DFT results

Formula	Case	Functional	Relative energy of the S = 0 state with respect to the S = 1 state [kJ/mol]
gaseous Ni(C14H20Si2) (C14H20Si2 has SMILES C[Si](C)(c1ccc[cH-]1)[Si](C)(C)[c-]1cccc1)	from the crystal structure (P21/c, Z = 8, primitive cell)	r²SCAN on an unrelaxed geometry taken from a crystal	92